Simulation summary

Formula, Method, Remark, Electron barrier [eV], Hole barrier [eV]
PtIn2/3C-SiC(001) interface, r2SCAN with HSE06 band edges, this method failed its lab check, 0.66, 1.56